We ran r2SCAN on Ca₂GeAs₂ [Cmc2₁] and found that its number of electrons in occupied 4s states per Ge atom is 1.6, its normalized first moment of the occupied Ge 4s projected density of states about the VBM is -8.58 eV, its number of electrons in occupied 4p states per Ge atom is 2.7, its number of electrons in occupied 4s states per As atom is 1.7, its normalized first moment of the occupied As 4s projected density of states about the VBM is -10.82 eV and its number of electrons in occupied 4p states per As atom is 4.3.
We ran r2SCAN on Au2Sn [I4/mmm] and found that its number of electrons in occupied 5d states per Au atom is 9.7, its mean energy of the filled gold 5d states measured from the Fermi level is -4.70 eV, its number of electrons in occupied 5s states per Sn atom is 1.7, its mean energy of the filled tin 5s states measured from the Fermi level is -7.22 eV, its number of electrons in occupied 5p states per Sn atom is 2.7 and its mean energy of the filled tin 5p states measured from the Fermi level is -4.09 eV.
We ran r2SCAN on Al₂GeO₄(OH)₂ [C2/c] and found that its number of electrons in occupied 3p states per Al atom is 0.7, its normalized first moment of the occupied Al 3p projected density of states about the VBM is -3.66 eV, its number of electrons in occupied 4s states per Ge atom is 0.6, its normalized first moment of the occupied Ge 4s projected density of states about the VBM is -7.24 eV, its number of electrons in occupied 4p states per Ge atom is 1.0 and its normalized first moment of the occupied Ge 4p projected density of states about the VBM is -4.06 eV.
We ran r2SCAN on Ba₂IrPdIn₄ [Amm2] and found that its number of electrons in occupied 5s states per In atom is 1.3, its mean energy of the filled indium 5s states measured from the Fermi level is -5.56 eV, its number of electrons in occupied 5p states per In atom is 2.3 and its mean energy of the filled indium 5p states measured from the Fermi level is -2.60 eV.
When CeRhTe [F-43m] is calculated with r2SCAN, the number of electrons in occupied 5s states per Te atom is 1.6, the normalized first moment of the occupied Te 5s projected density of states about the VBM is -12.42 eV, the number of electrons in occupied 5p states per Te atom is 4.2 and the normalized first moment of the occupied Te 5p projected density of states about the VBM is -4.30 eV.
We ran r2SCAN on tetragonal AIS and found that its number of electrons in occupied 4d states per Ag atom is 9.8, its normalized first moment of the occupied Ag 4d projected density of states about the VBM is -2.89 eV, its number of electrons in occupied 5s states per In atom is 0.9, its normalized first moment of the occupied In 5s projected density of states about the VBM is -6.73 eV, its number of electrons in occupied 5p states per In atom is 1.5 and its number of electrons in occupied 3p states per S atom is 4.8.
When Ag₃Ga(PO₄)₂ [C2/m] is calculated with r2SCAN, the number of electrons in occupied 4d states per Ag atom is 9.9, the normalized first moment of the occupied Ag 4d projected density of states about the VBM is -1.86 eV, the number of electrons in occupied 4s states per Ga atom is 0.5, the normalized first moment of the occupied Ga 4s projected density of states about the VBM is -8.47 eV, the number of electrons in occupied 4p states per Ga atom is 0.8 and the normalized first moment of the occupied Ga 4p projected density of states about the VBM is -6.31 eV.
When CsTlThCl6 [P-31c] is calculated with r²SCAN+rVV10, the number of electrons in occupied 5f states per Th atom is 0.6, the normalized first moment of the occupied Th 5f projected density of states about the VBM is -1.10 eV, the number of electrons in occupied 3p states per Cl atom is 5.5 and the normalized first moment of the occupied Cl 3p projected density of states about the VBM is -1.38 eV.
We ran r2SCAN on LiMgInF₆ [P4₂nm] and found that its number of electrons in occupied 5s states per In atom is 0.4, its normalized first moment of the occupied In 5s projected density of states about the VBM is -4.04 eV, its number of electrons in occupied 5p states per In atom is 0.5, its normalized first moment of the occupied In 5p projected density of states about the VBM is -2.42 eV, its number of electrons in occupied 2p states per F atom is 5.7 and its normalized first moment of the occupied F 2p projected density of states about the VBM is -1.35 eV.
We ran r²SCAN+U on Na3Ca2WO6 [C2/m] and found that its number of electrons in occupied 5d states per W atom is 3.3, its normalized first moment of the occupied W 5d projected density of states about the VBM is -5.03 eV, its number of electrons in occupied 2p states per O atom is 5.2 and its normalized first moment of the occupied O 2p projected density of states about the VBM is -3.76 eV.
When La2PdZn4Ga3 [P-4m2] is calculated with r2SCAN, the number of electrons in occupied 3d states per Zn atom is 9.9, the mean energy of the filled zinc 3d states measured from the Fermi level is -7.45 eV, the number of electrons in occupied 4s states per Ga atom is 1.4, the mean energy of the filled gallium 4s states measured from the Fermi level is -6.49 eV, the number of electrons in occupied 4p states per Ga atom is 2.9 and the mean energy of the filled gallium 4p states measured from the Fermi level is -2.42 eV.
When Zr3N4 [Fd-3m] is calculated with r2SCAN, the number of electrons in occupied 4d states per Zr atom is 2.0, the normalized first moment of the occupied Zr 4d projected density of states about the VBM is -2.99 eV, the number of electrons in occupied 2p states per N atom is 4.2 and the normalized first moment of the occupied N 2p projected density of states about the VBM is -2.34 eV.
We ran r2SCAN on Ca₂Hf₃O₈ [C2/m] and found that its number of electrons in occupied 5d states per Hf atom is 1.7, its normalized first moment of the occupied Hf 5d projected density of states about the VBM is -2.69 eV, its number of electrons in occupied 2p states per O atom is 5.0 and its normalized first moment of the occupied O 2p projected density of states about the VBM is -1.69 eV.
When ThRu2SiC [Cmcm] is calculated with r2SCAN, the number of electrons in occupied 6d states per Th atom is 2.6, the number of electrons in occupied 5f states per Th atom is 0.6, the mean energy of the filled thorium 5f states measured from the Fermi level is -2.30 eV, the number of electrons in occupied 4d states per Ru atom is 7.2, the mean energy of the filled ruthenium 4d states measured from the Fermi level is -3.01 eV and the number of electrons in occupied 3p states per Si atom is 2.7.
We ran r2SCAN on Rh₂TiGe [I4/mmm] and found that its number of electrons in occupied 4d states per Rh atom is 8.3, its mean energy of the filled rhodium 4d states measured from the Fermi level is -3.42 eV, its number of electrons in occupied 3d states per Ti atom is 2.8, its mean energy of the filled titanium 3d states measured from the Fermi level is -2.97 eV, its number of electrons in occupied 4s states per Ge atom is 1.4 and its mean energy of the filled germanium 4s states measured from the Fermi level is -10.18 eV.
When V₆Mn₅Ni [Immm] is calculated with r2SCAN, the number of electrons in occupied 3d states per V atom is 3.9, the mean energy of the filled vanadium 3d states measured from the Fermi level is -2.05 eV, the number of electrons in occupied 3d states per Mn atom is 5.8, the mean energy of the filled manganese 3d states measured from the Fermi level is -2.53 eV, the number of electrons in occupied 3d states per Ni atom is 8.7 and the mean energy of the filled nickel 3d states measured from the Fermi level is -2.65 eV.
We ran r²SCAN+rVV10 on CsRbSeS [P3m1] and found that its number of electrons in occupied 3p states per S atom is 4.9 and its normalized first moment of the occupied S 3p projected density of states about the VBM is -1.86 eV.
When CaMgAu [P4/nmm] is calculated with r2SCAN, the number of electrons in occupied 5d states per Au atom is 9.8 and the mean energy of the filled gold 5d states measured from the Fermi level is -4.96 eV.
When Tl₃UCl₆ [P2₁/c] is calculated with r²SCAN+U, the number of electrons in occupied 6s states per Tl atom is 1.9, the normalized first moment of the occupied Tl 6s projected density of states about the VBM is -5.31 eV, the number of electrons in occupied 6p states per Tl atom is 0.7, the number of electrons in occupied 6d states per U atom is 1.6, the number of electrons in occupied 5f states per U atom is 3.2 and the normalized first moment of the occupied U 5f projected density of states about the VBM is -0.08 eV.
When Sr₂Ir₂InSn₃ [Cm] is calculated with r2SCAN, the number of electrons in occupied 5d states per Ir atom is 8.3, the mean energy of the filled iridium 5d states measured from the Fermi level is -2.43 eV, the number of electrons in occupied 5s states per In atom is 1.3, the mean energy of the filled indium 5s states measured from the Fermi level is -5.62 eV, the number of electrons in occupied 5p states per In atom is 2.3 and the mean energy of the filled indium 5p states measured from the Fermi level is -2.76 eV.
When Zn₂GaTe₄ [I-42m] is calculated with r²SCAN+rVV10, the number of electrons in occupied 3d states per Zn atom is 10, the mean energy of the filled zinc 3d states measured from the Fermi level is -6.76 eV, the number of electrons in occupied 4s states per Ga atom is 1.2, the mean energy of the filled gallium 4s states measured from the Fermi level is -6.87 eV, the number of electrons in occupied 4p states per Ga atom is 1.9 and the number of electrons in occupied 5s states per Te atom is 1.8.
When Gd2Cu(SeO3)4 [P21/c] is calculated with r²SCAN+U, the number of electrons in occupied 4p states per Se atom is 2.1, the normalized first moment of the occupied Se 4p projected density of states about the VBM is -4.83 eV, the number of electrons in occupied 2p states per O atom is 4.9 and the normalized first moment of the occupied O 2p projected density of states about the VBM is -2.77 eV.
We ran r2SCAN on ScPa₃N₆ [Cmc2₁] and found that its number of electrons in occupied 2p states per N atom is 3.8 and its normalized first moment of the occupied N 2p projected density of states about the VBM is -2.18 eV.
When C32H30N2O8 [P1] is calculated with r²SCAN+rVV10, the number of electrons in occupied 2p states per C atom is 2.7, the normalized first moment of the occupied C 2p projected density of states about the VBM is -5.07 eV, the number of electrons in occupied 1s states per H atom is 0.7, the normalized first moment of the occupied H 1s projected density of states about the VBM is -5.65 eV, the number of electrons in occupied 2p states per O atom is 4.4 and the normalized first moment of the occupied O 2p projected density of states about the VBM is -4.07 eV.